Simulation summary

r²SCAN+rVV10 run on clean wurtzite ZnO(10-10) surface, reaction ZnEt2 → ZnEt* + Et* (dissociative adsorption), lateral cell area of 1.34 nm² finished: Zn-O distance at the transition state (a bond that the reaction forms) = 3.23 Å, C-Zn distance at the transition state (a bond that the reaction forms) = 2.02 Å, Zn-C distance at the transition state (a bond that the reaction breaks) = 2.60 Å, lower bound on the transition state's imaginary frequency = 25 cm-1